Computed values

| Compound | Space group | Case | lab value | Theory | Remark | Result |
|---|---|---|---|---|---|---|
| RbAuH₂ | R3̄m | - | - | DFT (PBEsol) | - | hole mass (harmonic mean over directions) 0.867 m_e; shear modulus (Hill average) 2.78 GPa; Young's modulus (Hill average) 7.68 GPa; elastic constant C11 15.26 GPa; elastic constant C12 8.75 GPa |
| Al₂GeS | I4̄2d | biaxially strained by -0.5% in the (110) plane | - | DFT (LDA) | without LO-TO splitting | top optical phonon 399 cm⁻¹ |
| β-MoGe2 | I4/mmm | - | MoGe2 (phase not stated): band gap 0 eV (metallic, no gap) | rMS-RPBEl | - | calculated band gap 0.00 eV |
| strontium hafnate | Cmcm | - | - | r2SCAN+D3(BJ) | - | mean electronic relative permittivity 4.081; long-wavelength refractive index (mean over directions) 2.020 |